crystal	case	theory	remark	result
amorphous Al2O3 surface with an OH density of 7.2 nm⁻²	reaction O-H* + MoCl5 → O-MoCl4* + HCl at a full inhibitor layer of CF3COOH (bound by CF3COOH + OH* → C2O2F3* + H2O; 3.6 per nm²), 1.11 nm² cell	rev-vdW-DF2//r2SCAN+rVV10	not checked against measurements; one patch of a glass that a learned potential made; the slab has a lower form	energy of the transition state with respect to the separated reactants 1.52 eV; ETS − EIS, with the adsorbed state as initial state (IS) 2.09 eV; ΔETS, inhibited minus uninhibited surface, each at its best site 2.54 eV; E(adsorbed products) − E(separated reactants) 0.63 eV; ΔEr for non-interacting reactants going to non-interacting products 0.68 eV
clean molybdenum (110) surface	reaction MoCp2H2 → MoH(C5H5)2* + H* (MoCp2H2 = bis(cyclopentadienyl)dihydridomolybdenum) at a full inhibitor layer of aniline (bound by aniline → C6H6N* + ½ H2; 2.6 per nm²), less one molecule per cell,, 1.54 nm² cell	r2SCAN+rVV10	not checked against measurements	energy of the transition state with respect to the separated reactants -1.97 eV; ETS − EIS, with the adsorbed state as initial state (IS) 0.24 eV; ΔETS, inhibited minus uninhibited surface, each at its best site 1.30 eV; E(adsorbed products) − E(separated reactants) -2.59 eV
methyl-functionalized amorphous SiO2 (model of SiOCH) with 2.8 Si-CH3/nm² and 1.4 OH/nm²	reaction O-[C3H9Si]* + TaCl5 → O-TaCl4* + [C3H9Si]Cl at a full inhibitor layer of (dimethylamino)trimethylsilane (bound by SiMe3(NMe2) + H* → SiC3H9* + C2H7N; 0.7 per nm²), 1.45 nm² cell	ωB97M-V//r2SCAN+rVV10	not checked against measurements; one patch of a glass that a learned potential made; the slab may have a lower form	energy of the transition state with respect to the separated reactants 0.99 eV; ETS − EIS, with the adsorbed state as initial state (IS) 1.58 eV; E(adsorbed products) − E(separated reactants) -0.86 eV; ΔEr for non-interacting reactants going to non-interacting products -0.23 eV
bare Ru(0001)	reaction [C2H5O]* + Ru(tmm)(CO)3 → [C2H5O]Ru(tmm)(CO)2* + CO (Ru(tmm)(CO)3 = tricarbonyl(trimethylenemethane)ruthenium) at a full inhibitor layer of ethanol (bound by EtOH → C2H5O* + ½ H2; 5.7 per nm²), 1.57 nm² cell	optB88-vdW//r2SCAN+rVV10	not checked against measurements; from a constrained structure, not a true saddle	energy of the transition state with respect to the separated reactants 3.25 eV; ETS − EIS, with the adsorbed state as initial state (IS) 3.82 eV
amorphous Si40O70 cell representing SiOₓ at x = 1.75	reaction Si-O + H2O → Si-OH + H-O of one molecule with one Si-O bond, mean over 3 typical bonds	PBE0-D3(BJ) on r2SCAN+rVV10 geometries	barely checked against measurements; the glass is a bond-switching model; probably about 0.2 eV too low, to judge by coupled cluster on molecules; a higher saddle may lie on the way; at some sites a higher saddle may lie on the way	transition state energy ETS (referenced to the free gas and pristine glass) 1.40 eV; reaction barrier measured from the molecule's most stable state beside the bond 1.82 eV
a-Si3N4 with 4.3 NH2/nm² and 4.3 NH/nm²	reaction RuO4 → RuO4* (in which the surface's Si-N bond parts) at a full inhibitor layer of CF3COOH (bound by CF3COOH + NH2* → C2O2F3* + NH3; 3.4 per nm²), 1.16 nm² cell	r2SCAN+rVV10	not checked against measurements; from a constrained structure, not a true saddle; its edge-sharing tetrahedra may be unusually reactive; one patch of a glass that a learned potential made; the slab has a lower form	energy of the transition state with respect to the separated reactants 2.89 eV; ETS − EIS, with the adsorbed state as initial state (IS) 3.50 eV; ΔETS, inhibited minus uninhibited surface, each at its best site 2.49 eV
clean tungsten (110) surface	reaction HfCl4 → HfCl3* + Cl* at a full inhibitor layer of methanesulfonic acid (bound by MeSO3H → CH3SO3* + ½ H2; 6.1 per nm²), 1.48 nm² cell	r2SCAN+rVV10	not checked against measurements; an inhibitor lifts off the surface, over an unknown barrier; from a constrained structure, not a true saddle; includes a rearrangement of the surface; the inhibitors move aside, over an unknown barrier	energy of the transition state with respect to the separated reactants -0.50 eV; ETS − EIS, with the adsorbed state as initial state (IS) 0.60 eV; ΔETS, inhibited minus uninhibited surface, each at its best site 2.52 eV
bare TiN(100)	reaction [CHO2]* + Ru(tmm)(CO)3 → [CHO2]Ru(tmm)(CO)2* + CO (Ru(tmm)(CO)3 = tricarbonyl(trimethylenemethane)ruthenium) at a full inhibitor layer of HCOOH (bound by HCOOH → CHO2* + ½ H2; 5.6 per nm²), 1.78 nm² cell	r2SCAN+rVV10	not checked against measurements; from a constrained structure, not a true saddle	energy of the transition state with respect to the separated reactants 1.83 eV; ETS − EIS, with the adsorbed state as initial state (IS) 2.40 eV